First-principles data

Calculations on a sheet of AgBSe2 (P-1) (2 layers) with N12-SX yield an electron effective mass m* of 0.45 m_0.